Calculated properties

Q: What does r²SCAN give for HfZr2TiSi4 [Pmm2]?
A: The first-shell Hf bond distance (max.) is 3.147 Å.

Task: estimate the PBE+D3(BJ) result for Hf2ZrSe3Te3 [Cm] (-1% uniaxial strain along [010]).
Answer: first-shell Hf bond distance (max.) 2.882 Å and mean strain normal to the load axis 0.210 %

Q: What does PBEsol give for Hf3Ni2Si3 [Cmcm, #63] (+2.4% biaxial strain in the (100) plane)?
A: The first-shell Hf bond distance (max.) is 3.459 Å and the out-of-plane strain normal to (100) is -2.022 %.

Task: estimate the LDA result for orthorhombic calcium hafnate [Pnma, #62].
Answer: first-shell Hf bond distance (max.) 2.060 Å

Q: What does PBEsol give for HfN6Ti5 [P2/m, #10] (-1.2% biaxial strain in the (001) plane)?
A: The first-shell Hf bond distance (max.) is 2.167 Å and the out-of-plane strain normal to (001) is 0.905 %.

Q: What does PBEsol give for Ge2HfO8Si [Pm, #6] (+0.8% biaxial strain in the (001) plane)?
A: The first-shell Hf bond distance (max.) is 2.105 Å and the out-of-plane strain normal to (001) is -0.862 %.

Q: What does PBE give for CHf4N3 [Pmmm, #47] (+1.2% uniaxial strain along [001])?
A: The first-shell Hf bond distance (max.) is 2.318 Å and the mean strain normal to the load axis is -0.290 %.

Task: estimate the PBE+D3(BJ) result for Hf5S6Se2Te2 [Cm, #8] (+2% uniaxial strain along [100]).
Answer: first-shell Hf bond distance (max.) 2.895 Å and mean strain normal to the load axis -0.656 %

Task: estimate the rev-vdW-DF2 result for HfPdSe4 [P2/m] (+1% biaxial strain in the (100) plane).
Answer: first-shell Hf bond distance (max.) 2.682 Å and out-of-plane strain normal to (100) -1.156 %

Q: What does r²SCAN give for GeHf2O8Ti [P2, #3] (+0.75% uniaxial strain along [001])?
A: The first-shell Hf bond distance (max.) is 2.112 Å and the mean strain normal to the load axis is -0.247 %.

Q: What does PBE give for HfZrTi2O8 [C2/m] (-1.5% uniaxial strain along [001])?
A: The first-shell Hf bond distance (max.) is 2.105 Å and the mean strain normal to the load axis is 0.537 %.

Q: What does PBE give for C6Hf2Ta3W [Cm, #8] (+2% biaxial strain in the (001) plane)?
A: The first-shell Hf bond distance (max.) is 2.364 Å and the out-of-plane strain normal to (001) is -1.250 %.